Simulation summary

## As2OSe2 (space group C2/m)
rev-vdW-DF2 results
cell volume per atom: 20.9 Å³ per atom

## BaCoO3(100) surface (space group Cmcm), 8.5 Å thick
vdW-DF-C09 results
remark: doubtful
electron work function: 4.05 eV

## Ba2AlTaO6 (space group R-3m), Ti_Al (site 1 of 2), 1 out of 4
r2SCAN results
substitution energy: 0.01 eV

## PbCd5S6 (space group Pm), neutral S interstitial, 24-atom cell
TASK results
computed largest gap near EF: 1.825 eV
computed E_LUMO − E_HOMO: 1.825 eV

## PtPd2Al (space group I4/mcm)
r2SCAN+rVV10 results
density of states N(E) averaged over approximately EF ± 0.4 eV: 0.543 states/eV per atom

## CdAl4P4Se (space group R3m), neutral P_Al (site 1 of 4), relative to the pure elements, supercell of 40 atoms
PBEsol results
defect formation energy: 2.62 eV

## Fe4Rh5Zn (space group P4/mmm)
PET-OMat-S (machine-learned potential) results
Voigt–Reuss–Hill shear modulus: 69.91 GPa
isotropic Young's modulus in the Voigt–Reuss–Hill (VRH) scheme: 185.9 GPa
second-order elastic constant C11: 230.7 GPa
second-order elastic constant C12: 160.4 GPa
second-order elastic constant C13: 155.7 GPa
second-order elastic constant C33: 234.2 GPa

## Cd2ZnSeTe2 (space group I-4m2)
HSE06 results
cell volume per atom: 31.0 Å³ per atom

## tetragonal KNbO3, Cr_Nb, 16.7% Cr-doped
r2SCAN results
remark: doubtful: the cells may differ in a second way, such as a distortion that only some of them made, so their differences needn't come from the stated change
length of lattice vector a: 3.946 Å
c: 4.126 Å
volume change per atom: -0.979 %

## Rh3Pt4Pd (space group C2/m), Ag_Rh (next to 8 Pt and 4 Rh), 1 out of 12
PET-MAD-S 1.6 (machine-learned potential) results
substitution energy: 0.44 eV

## In3Ga4Ge2 (space group P-62m)
r2SCAN results
formation enthalpy: 0.13 eV atom⁻¹

## thortveitite-type Ca2As2O7 (space group C2/m)
r2SCAN results
cell volume per atom: 14.4 Å³ per atom

## Ba2SrMgO (space group P4/mmm), Y_Ba, 1 out of 12
BLYP results
density of states N(E) averaged over approximately EF ± 0.4 eV: 0.740 states/eV per atom

## Hf4AlGaS (space group P-1)
r2SCAN results
density of states N(E) averaged over approximately EF ± 0.4 eV: 0.551 states/eV per atom
energy relative to the composition-weighted average of Hf4Ga2S and Hf4Al2S in their C2/m forms: 5.577 meV atom⁻¹

## Ta2Nb2C3, (11-20) film, about 8 Å thick (on the ordered crystal's own axes)
r2SCAN results
density of states N(E) averaged over approximately EF ± 0.2 eV: 0.528 states/eV per atom

## HfZn3Ga3 (space group R-3m), Cd substituting for Ga, 1 in 12
r2SCAN results
density of states N(E) averaged over approximately EF ± 0.4 eV: 0.307 states/eV per atom

## KZnP(11-20) surface (space group P63/mmc), 4.0 Å thick
PBEsol results
conduction band minimum below the vacuum level: 1.75 eV

## Rb4IrO4 (space group I4/m)
HISS results
remark: not the ground state
computed energy gap: 3.16 eV

## TiMoCo6 (space group P4/mmm), Al_Co (next to 8 Co, 2 Mo and 2 Ti), 1 out of 24
r2SCAN results
remark: doubtful: the reference from which the result counts may be unsound
substitution energy: -0.71 eV

## ZrTiTe4 (space group P2/m), In substituting for Zr, 1 in 4
HSE06 results
density of states N(E) averaged over approximately EF ± 0.4 eV: 0.210 states/eV per atom

## Mn5Co (space group Cmmm)
PBEsol results
remark: doubtful
density of states N(E) averaged over approximately EF ± 0.2 eV: 0.968 states/eV per atom
Voigt–Reuss–Hill shear modulus: 135.9 GPa
isotropic Young's modulus in the Voigt–Reuss–Hill (VRH) scheme: 334.6 GPa
maximum site-projected spin moment: 1.766 μB
ν (Hill average): 0.231
aggregate compressional wave velocity VP: 6.675 km/s

## Ga5P3As2 (space group Imm2), (100) surface, 7.8 Å film
MACE-MPA-0 (machine-learned potential) results
γ_surf: 0.65 J m-2

## InAl2P3 (space group R3), neutral V_P (site 3 of 4), supercell size: 48 atoms
r2SCAN+D3(BJ)-ATM results
computed largest gap near EF: 1.161 eV
computed E_LUMO − E_HOMO: 0.000 eV

## K2NiCl5 (space group I4mm)
r2SCAN results
length of lattice vector a: 7.010 Å
c: 8.910 Å
theoretical density: 2.383 g/cm^3
average nearest-neighbor distance ⟨dNN⟩: 2.497 Å
average distance d_avg from K to the 10 nearest atoms: 3.379 Å

## CuAlF6(11-20) surface (space group R-3), 4.8 Å thick
vdW-DF2 results
computed direct band gap: 0.766 eV

## PuOF(100) surface (space group P4/nmm), 3.9 Å thick
PBEsol results
net magnetization: 1.67 μB/atom

## CaY4Rh5(101) surface (space group P4/mmm), 10.0 Å thick
HSE06 results
remark: doubtful: it includes the strain energy of another functional's geometry
γ_surf: 1.69 J m-2

## MoWSi6C8 (space group Amm2)
MACE-MPA-0 (machine-learned potential) results
Voigt–Reuss–Hill shear modulus: 93.48 GPa
isotropic Young's modulus in the Voigt–Reuss–Hill (VRH) scheme: 239.2 GPa
frequency of the highest optical mode at Γ in the computed cell: 716.0 cm^-1
energy relative to the composition-weighted average of MoSi3C4 and WSi3C4 in their Fmm2 forms: -0.938 meV atom⁻¹
ν (Hill average): 0.280
aggregate compressional wave velocity VP: 7.839 km/s

## Co2ZnSn4(10-11) surface (space group R-3m), 10.8 Å thick
r2SCAN+rVV10 results
density of states N(E) averaged over approximately EF ± 0.2 eV: 0.651 states/eV per atom

## NiCu (space group Pnma)
HSE06 results
density of states N(E) averaged over approximately EF ± 0.4 eV: 0.275 states/eV per atom
spin polarization near EF: -13.25 %
maximum site-projected spin moment: 0.944 μB

## IrRhNiAl3 (space group P3m1), neutral Rh vacancy, 36-atom cell
PBEsol results
density of states N(E) averaged over approximately EF ± 0.4 eV: 0.438 states/eV per atom

## Hf2TaNbC4 (space group R-3m), neutral Nb vacancy, 32-atom cell, from the pure elements
BEEF-vdW results
remark: doubtful: it includes the strain energy of another functional's geometry
defect formation energy: 6.52 eV